First-principles data

ordered ZnI0.5Cl1.5 (#25); r²SCAN+rVV10; shortest Zn–Cl distance 2.28 Å; shortest Zn–I distance 2.58 Å
BiHgO2Br (#11); r²SCAN+rVV10; shortest Bi–O distance 2.13 Å; shortest Hg–O distance 2.29 Å; shortest Hg–Br distance 2.63 Å
LaPd2Al4Si (#129); r²SCAN; shortest Pd–Si distance 2.43 Å; shortest Pd–Al distance 2.55 Å; shortest La–Pd distance 3.23 Å
C30H26N12S2 (#2); r²SCAN+rVV10; shortest H–N distance 1.01 Å; shortest C–H distance 1.08 Å; shortest C–N distance 1.15 Å; nearest-neighbour C–C distance 1.38 Å; shortest C–S distance 1.69 Å
Y2Zr2GaSb (#107); r²SCAN; shortest Zr–Ga distance 2.93 Å; shortest Zr–Sb distance 3.09 Å; shortest Y–Ga distance 3.11 Å
RbCr2F7 (#10); r²SCAN+U; shortest Cr–F distance 1.83 Å; shortest Rb–F distance 2.78 Å
Sr2Zn3(PO4)2(TeO3)2 (P21/c); r²SCAN; shortest P–O distance 1.52 Å; shortest Te–O distance 1.89 Å; shortest Zn–O distance 1.93 Å; shortest Sr–O distance 2.53 Å
Ti4ZnGaN2 (#187); r²SCAN; shortest Ti–N distance 2.07 Å; shortest Ti–Ga distance 2.77 Å; shortest Ti–Zn distance 2.80 Å
NbAl (P21/m); r²SCAN; shortest Nb–Al distance 2.71 Å
CsMoCl6 (#160); r²SCAN+U+rVV10; shortest Mo–Cl distance 2.34 Å; shortest Cs–Cl distance 3.55 Å
Bi6NpO12 (R-3); r²SCAN+U; shortest Np–O distance 2.07 Å; shortest Bi–O distance 2.15 Å
ScPtSn (P-62c); r²SCAN; shortest Pt–Sn distance 2.73 Å; shortest Sc–Pt distance 2.85 Å